- Si<sub>30</sub>B<sub>8</sub>O<sub>72</sub> model of borosilicate glass with four B for every 15 Si, reaction B-O + H2O → B-OH + H-O of one molecule with one B-O bond, one typical scissile bond of 1.36 Å, first coordination shell of the attacked B: 3 O, of the leaving O: 1 B and 1 Si subtending 125°: r2SCAN+rVV10 (remark: this method missed its lab check on reaction energies; the glass is a bond-switching model) energy of the product minus that of the free molecule plus the empty glass -0.18 eV
- clean Si(001) 2×1, reaction NH3(g) → NH2* + H* (dissociative adsorption) at the two atoms of one dimer (bare Ge and bare Ge), slab model with a 2.36 nm² lateral cell: RPBE//r2SCAN+rVV10 (remark: not checked against measurements; the adsorbed state is at another site) reactant adsorption energy (negative if bound) -1.04 eV
- Bi on Ti's site in amorphous Ti42C17N41, mean over sites: r2SCAN meta-GGA (remark: not checked against measurements; a learned potential made the glass; some hops differ from the host atom's; sites were chosen for an easy hop of the host's atom) binding energy of the solute–V_Ti pair at neighbouring sites (positive = bound) 1.23 eV, vacancy-hop activation energy relative to Ti self-diffusion (migration barrier difference minus binding energy) -1.94 eV
- cyclo[CH2CH2CH2CH2CHCH] adsorbed on Ir(211): rev-vdW-DF2 (remark: this method missed its lab check on binding energies) adsorption Gibbs free energy ΔG<sub>ads</sub>(T, p) at T = 200 °C and p = 10 Pa, harmonic approximation -0.82 eV, adsorption Gibbs free energy ΔG<sub>ads</sub>(T, p) at T = 300 °C and p = 10 Pa, harmonic approximation -0.55 eV, adsorption Gibbs free energy ΔG<sub>ads</sub>(T, p) at T = 400 °C and p = 10 Pa, harmonic approximation -0.28 eV
- cubic In<sub>2</sub>O<sub>3</sub>, Mg dopant on an In site, In position of site symmetry C2, defect charge +1, defect density 1E20/cm³, electron-phonon scattering not included: HSE06 (partly with r2SCAN force constants) + T-matrix and Boltzmann transport (remark: the same calculation in r2SCAN missed its lab check on dopants that give free carriers; the defect's scattering is probably a little low) ⟨τ<sub>ph</sub>-def⁻¹⟩ at 0.5 THz (IFC perturbation only) 0.036 ns⁻¹, ⟨τ<sub>ph</sub>-def⁻¹⟩ at 1 THz (IFC perturbation only) 0.59 ns⁻¹, ⟨τ<sub>ph</sub>-def⁻¹⟩ at 1.5 THz (IFC perturbation only) 3.2 ns⁻¹, ⟨τ<sub>ph</sub>-def⁻¹⟩ at 2 THz (IFC perturbation only) 12 ns⁻¹, ⟨τ<sub>ph</sub>-def⁻¹⟩ at 3 THz (IFC perturbation only) 72 ns⁻¹, ⟨τ<sub>ph</sub>-def⁻¹⟩ at 4 THz (IFC perturbation only) 77 ns⁻¹
- Hf<sub>0.5</sub>Zr<sub>0.5</sub>O<sub>2</sub> (polar orthorhombic Pca2₁) doped with Ba on 3.12% of the cation sublattice and charge-balanced by vacancies on 1.56% of O sites, ε<sub>biax</sub> = +1%, (001) film, one Zr<sub>16</sub>Hf<sub>15</sub>BaO<sub>63</sub> SQS, monodomain, axes: 1 long, 3 along P (P = 0 in fluorite): DFT-LDA (remark: not checked against measurements) piezoelectric coefficient e<sub>33</sub> -1.88 C m⁻², piezoelectric coefficient e<sub>31</sub> -1.62 C m⁻², piezoelectric coefficient e<sub>32</sub> -1.75 C m⁻², piezoelectric coefficient e<sub>15</sub> -0.29 C m⁻², piezoelectric coefficient e<sub>24</sub> 0.59 C m⁻²
- monoclinic HfO2 in P21/c, interstitial Au, with the pure elements as reservoirs: rev-vdW-DF2 with HSE06 band edges (remark: a lower state may be missing; not checked against measurements) formation energy with the Fermi level at midgap 5.62 eV, energetically most favorable charge state, Fermi level halfway between VBM and CBM 1 e
- Si, Fe–Ge defect pair (Fe<sub>i</sub>–Ge<sub>Si</sub>), charge +1, spin 3/2, about Cs symmetry, nucleus: Fe with 9 Si at 2.41 to 2.79 Å and 1 Ge at 2.83 Å, part of the defect and with the most spin: PBEsol on HSE06 geometries Voronoi spin population of the atom 2.084 electrons